First-principles data

Crystal, Symmetry, System, Functional, Remark, Result
Hg₂P₃Cl(111̄) surface, C2/c, terminated by Hg over Cl, DFT-r2SCAN, -, surface energy σ 0.57 J/m2
alpha-BeO, -, pair made of substitutional B on the Be site and substitutional B on the Be site, DFT-r2SCAN, -, metastable (+2/+1) thermodynamic transition level above the valence band edge 5.93 eV; metastable (+1/0) thermodynamic transition level above the valence band edge 4.56 eV; metastable (−2/−3) thermodynamic transition level above the valence band edge 7.22 eV
normal spinel MgAl₂O₄, -, Mg-on-Al antisite, r2SCAN with HSE06 band edges, further charges may be stable, PL band width W(300 K) for electron capture by the 0 state 0.79 eV
Sr2NdBiO6, P21/c, "(001) surface, ending in O over 2 Sr, from the bulk band edges", DFT-r2SCAN, 4f levels left out, EA 2.12 eV
beta-Ga₂O₃, C2/m, pair made of substitutional Mg on the Ga site and substitutional C on the O site, PBE0, the host may rearrange around C_O–Mg_Ga(+1), (+2/+1) thermodynamic transition level above the valence band edge 2.83 eV; (+1/0) thermodynamic transition level above the valence band edge 3.50 eV
La₂MgTiO₆, P2₁/c, "O-site vacancy, on the 4e position, fractional coordinates 0.33, 0.22, 0.04", r2SCAN with HSE06 band edges, further charges may be stable, luminescence band width at 300 K for capture of a hole by the defect with charge +1 0.60 eV
orthorhombic SiAs₂, -, H in an interstitial position, DFT-HSE06, -, (+1/−1) thermodynamic transition level above the valence band edge 0.85 eV; (+1/−1) thermodynamic transition level below the conduction band edge 0.65 eV
Sr₉Cu₂Zn₄O₁₄, C2/m, "substitutional Mg on the Cu site, defect formation energy minimized over growth conditions", r2SCAN with HSE06 band edges, further charges may be stable, formation energy E_f of the defect with charge +1 for a Fermi level at the top of the valence band 0.49 eV; formation energy E_f of the defect with charge 0 for a Fermi level at the top of the valence band 4.00 eV; formation energy E_f of the defect with charge -1 for a Fermi level at the top of the valence band 7.50 eV